Crystal & Symmetry & System & experiment & Functional & Remark & Result \\
\hline
Pt2Cu5Ni & #139 & biaxial ε_∥ = +2%, (100) plane & - & r²SCAN & - & volume 13 Å³/atom \\
PbZn3SSe3 & Cm & on the lattice of HgZn3SSe3 & - & r2SCAN50+SOC & - & theoretical smallest direct gap 4.194 eV \\
AgScMnCl6 & #149 & using the KScMnCl6 cell parameters & - & HSE & without LO-TO splitting & top optical phonon 290 cm-1 \\
Ba2H3Br & P-3m1 & +4.5% shear strain between [11-20] and [1-100] & - & r2SCAN+D4 & - & lowest optical phonon at the zone centre (negative if imaginary) 68.56 cm⁻¹; mean electronic relative permittivity 3.956; long-wavelength refractive index (mean over directions) 1.989 \\
CdZn3Si2O8 & #166 & - & - & GGA-PBEsol & - & static permittivity 13 \\
AlB2Sb3 & #156 & - & - & PET-MAD-S 1.6 (machine-learned potential) & - & lowest optical phonon at the zone centre (negative if imaginary) 58.61 cm⁻¹ \\
GeS2 & #43 & -0.8% [010] uniaxial strain & unstrained GeS2 (amorphous, glass): optical gap 3.2 eV (approximate) & HSE & - & theoretical band gap 3.5 eV \\
Ta2Nb3VC6 & #156 & - & - & LDA & - & volume 11 Å³/atom \\
CaNb2O6 & #12 & - & - & GGA-PBEsol & - & elastic Debye temperature 469.1 K \\
Na2PdC2 & #164 & -2.4% [0001] uniaxial strain & - & PET-MAD-S 1.6+D3(BJ) (machine-learned potential) & - & energy relative to the unstrained cell 12.38 meV/atom; uniaxial stress, positive in tension -9.860 GPa \\
SrZrO3 & R-3c & - & SrZrO3 (Pnma): density 5.48 g/cm³ & r²SCAN & - & lattice constant a 5.837 Å; lattice constant c 14.18 Å; density 5.402 g/cm³; mean distance to the nearest neighbour 2.181 Å \\
Ge3P4 & P31c & - & - & PET-MAD-S 1.6 (machine-learned potential) & - & energy of formation 0.2 eV/atom \\
Y3Ag2Al & #164 & - & - & PET-OMAD-S (machine-learned potential) & without LO-TO splitting & top optical phonon 245 cm-1 \\
MoSeTe & R3m & +3% biaxial strain in the (0001) plane & - & HSE12 & - & theoretical band gap 0.9 eV \\
BaBi2O4 & #63 & - & - & GGA-PBEsol & - & lowest optical phonon at the zone centre (negative if imaginary) -93.43 cm⁻¹; mean electronic relative permittivity 7.255; long-wavelength refractive index (mean over directions) 2.693 \\
Ag2Ga2Se3Te & #5 & - & - & r²SCAN & without LO-TO splitting & top optical phonon 234 cm-1 \\
L12 CrPt3 & Pm-3m & -0.75% biaxial strain in the (001) plane & - & r²SCAN & doubtful & mean Fermi velocity 3.114 10⁵ m/s \\
Zn3InSnSe2 & #166 & - & - & GGA-PBEsol & - & volume 20 Å³/atom \\
Lu4S2TeSeH4 & C2/m & - & - & r²SCAN & - & static permittivity 17 \\
MgZn5S2Se4 & #8 & -1.5% [001] uniaxial strain & - & GGA-PBEsol & without LO-TO splitting & top optical phonon 352 cm-1 \\
GaAl6P4As3 & #160 & biaxial ε_∥ = +2%, (11-20) plane & - & GGA-PBEsol & - & volume 22 Å³/atom \\
Hf2Ge & #140 & -0.5% [110] uniaxial strain & - & optB88-vdW & - & volume 20 Å³/atom \\
WCo2Ni & #123 & - & - & GGA-PBEsol & without LO-TO splitting & top optical phonon 258 cm-1 \\
Ti3Mo2 & #166 & biaxial ε_∥ = +2%, (0001) plane & - & HSE & - & density of states within about 0.2 eV of the Fermi level 0.785 states/eV per atom; energy relative to the unstrained cell 13.66 meV/atom; mean in-plane stress, positive in tension 6.175 GPa \\